Computed values

Task: estimate the rev-vdW-DF2//r2SCAN+rVV10 result for OH adsorbed on amorphous Al2O3 with 7.2 OH per nm² (coverage 0.90 per nm², intact) (remark: not checked against measurements; one small patch, and a learned potential made the glass; the surface is metastable, as it has a lower form; at best metastable, as a reacted form is lower in r2SCAN+rVV10).
Answer: adsorption energy E_ads (negative = exothermic) -1.29 eV

Task: estimate the rev-vdW-DF2//r2SCAN+rVV10 result for MeSH adsorbed on amorphous SiO2 with 4.1 Si-CH3 per nm² (coverage 0.69 per nm², intact) (remark: not checked against measurements; one small patch, and a learned potential made the glass).
Answer: adsorption energy E_ads (negative = exothermic) -0.43 eV

Q: What does r2SCAN+rVV10 give for Pt(MeCp)Me3 adsorbed on fluorinated monoclinic HfO2(-111), with 18.3 F per nm² (coverage 0.76 per nm², intact) (remark: not checked against measurements; the surface is metastable, as it has a lower form; a bond of the surface opens)?
A: The adsorption energy E_ads (negative = exothermic) is -0.77 eV.

Q: What does rev-vdW-DF2//r2SCAN+rVV10 give for Sn(NMe2)4 adsorbed on amorphous Si3N4 with 4.3 NH2 and 4.3 NH per nm² (coverage 0.86 per nm², intact) (remark: not checked against measurements; partly dissociated, with a bond stretched by over 18%; one small patch, and a learned potential made the glass; the surface is metastable, as it has a lower form; a bond of the surface opens)?
A: The adsorption energy E_ads (negative = exothermic) is -1.51 eV.